Compound, Case, Functional, Remark, Smallest of the three pseudocubic lattice parameters [Å], Second-longest pseudocubic lattice parameter [Å], Longest cell edge in the pseudocubic setting [Å]
"(Gd, Ti)-codoped HfO2 in the antipolar Pbca structure (6.25% and 3.12% cation substitution, respectively, with compensating vacancies at 1.56% of O sites)", "no applied stress, one SQS realization with cell contents Hf29Gd2TiO63", PBEsol, not checked against measurements, 5.024, 5.054, 5.231
t-phase Hf0.5Zr0.5O2 (P42/nmc) with 3.12% Sr (cation-site basis) and 1.56% compensating O vacancies (O-site basis), "epitaxially strained to the (001) plane of the polar phase at -3% biaxial strain, in its own lowest-energy orientation, single Zr16Hf15SrO63 SQS", PBEsol, not checked against measurements, 4.889, 5.095, 5.230
antipolar orthorhombic (Pbca) HfO2 where Ca occupies 3.12% of the cation sites and the O sublattice has 1.56% compensating and 1.56% uncompensated vacancies, "no applied stress, one SQS realization with cell contents Hf31CaO62", LDA, not checked against measurements, 4.949, 5.013, 5.176
"P21/c Hf0.75Zr0.25O2 with 6.25% of the cations replaced by Sc, charge-balanced by O vacancies at 1.56% site concentration", "no applied stress, one SQS realization with cell contents Hf23Zr7Sc2O63", r2SCAN+rVV10, not checked against measurements, 5.108, 5.184, 5.271
tetragonal (P42/nmc) ZrO2 with Mn on 3.12% of the cation sites and compensating vacancies on 1.56% of the O sites, "stress-free, one quasi-random Zr31MnO63 cell", LDA, not checked against measurements, 5.032, 5.032, 5.101
t-phase ZrO2 (P42/nmc) with 6.25% Sr (cation-site basis) and 3.12% compensating O vacancies (O-site basis), "epitaxially strained to the (001) plane of the polar phase at -2% biaxial strain, in its own lowest-energy orientation, single Zr30Sr2O62 SQS", r2SCAN, not checked against measurements, 4.977, 5.182, 5.203
"(Sc, Nb) co-doped monoclinic HfO2 (P21/c) with 12.5% Sc and 12.5% Nb on the cation sites", "no applied stress, one SQS realization with cell contents Hf24Sc4Nb4O64", LDA, not checked against measurements, 5.024, 5.121, 5.191
"Ba:ZrO2 in the antipolar Pbca phase, 3.12 cation% Ba, with compensating V_O on 1.56% of O sites", "epitaxially strained to the (001) plane of the polar phase at -1% biaxial strain, in its own lowest-energy orientation, single Zr31BaO63 SQS", r2SCAN, not checked against measurements, 5.024, 5.153, 5.255
"(Y, F)-codoped HfO2 in the antipolar Pbca structure (12.5% cation and 6.25% anion substitution, respectively)", "no applied stress, one SQS realization with cell contents Hf28Y4O60F4", PBEsol, not checked against measurements, 5.045, 5.102, 5.245
monoclinic (P21/c) HfO2 with Sc on 6.25% of the cation sites and Ta on 6.25% of the cation sites, "stress-free, one quasi-random Hf28Sc2Ta2O64 cell", HSE06, not checked against measurements, 5.115, 5.162, 5.292
"P21/c HfO2 with 12.5% of the cations replaced by Al, charge-balanced by O vacancies at 3.12% site concentration", "no applied stress, one SQS realization with cell contents Hf28Al4O62", r2SCAN, not checked against measurements, 5.046, 5.146, 5.235
"P21/c ZrO2 with 6.25% of the cations replaced by Pr, charge-balanced by O vacancies at 1.56% site concentration", "no applied stress, one SQS realization with cell contents Zr30Pr2O63", PBEsol, not checked against measurements, 5.152, 5.246, 5.310
"HfO2:Ce (Pca2₁, Ce on 6.25% of cation sites)", "epitaxially strained to the (111) plane of the polar phase at -2% biaxial strain, in its own lowest-energy orientation, single Hf30Ce2O64 SQS", r2SCAN, not checked against measurements, 5.036, 5.056, 5.217
t-phase Hf0.5Zr0.5O2 (P42/nmc) with 6.25% Y (cation-site basis) and 1.56% compensating O vacancies (O-site basis), "epitaxially strained to the (001) plane of the polar phase at +3% biaxial strain, in its own lowest-energy orientation, single Hf15Zr15Y2O63 SQS", LDA, "not checked against measurements; the tetragonal cell is distorted, and is tetragonal only on average", 5.014, 5.163, 5.363
"Mn:HfO2 in the antipolar Pbca phase, 9.38 cation% Mn, with compensating V_O on 4.69% of O sites", "no applied stress, one SQS realization with cell contents Hf29Mn3O61", PBEsol, not checked against measurements, 5.010, 5.071, 5.167
"Sc:ZrO2 in the antipolar Pbca phase, 6.25 cation% Sc, with compensating V_O on 1.56% of O sites", "epitaxially strained to the (001) plane of the polar phase at +3% biaxial strain, in its own lowest-energy orientation, single Zr30Sc2O63 SQS", PBEsol, not checked against measurements, 4.901, 5.201, 5.404